We ran WC on Ba2ZnSbO6 in Fm-3m (remark: doubtful: it includes the strain energy of another functional's geometry) and found that its formation energy is -2.01 eV per atom.